First-principles data

| Crystal | Space group | System | Functional | Remark | Substitution energy E$_{sub}$ [eV] |
|---|---|---|---|---|---|
| tetragonal YRu$_{2}$Ge$_{2}$ | I4/mmm | As$_{Ge}$, 1 in 10 | HSE06 | doubtful: it includes the strain energy of another functional's geometry | -0.62 |
| monoclinic Be$_{2}$ZnSe$_{3}$ | Cc | Sb$_{Se}$ (site 1 of 3), 1 in 18 | PET-OMat-S (machine-learned potential) | - | 2.77 |
| trigonal Sr$_{6}$PdNi | P$\bar{3}$1c | Pt$_{Pd}$, 1 in 4 | r2SCAN | - | -0.92 |
| Cu3Au-type ScIr$_{3}$ | - | Hf$_{Sc}$, 1 in 8 | r2SCAN+D3(BJ)+SOC | doubtful: it includes the strain energy of another functional's geometry | -0.60 |
| orthorhombic PuOsB$_{4}$ | Cmmm | Co$_{Os}$, 1 in 4 | PBEsol | not the ground state | -0.07 |
| trigonal Mo$_{4}$S$_{2}$SeTe$_{5}$ | P3m1 | As$_{S}$ (site 2 of 2), 1 in 6 | TPSS | doubtful: it includes the strain energy of another functional's geometry | 1.15 |
| KLiZnO2 | C2/m | Cd substituting for Zn, 1 in 6 | PBEsol+D3(BJ) | doubtful: it includes the strain energy of another functional's geometry | 1.28 |
| rhombohedral SrMg$_{4}$AgZn$_{2}$ | R$\bar{3}$m | Au$_{Ag}$, 1 in 4 | r2SCAN+D3(BJ)-ATM | - | -1.05 |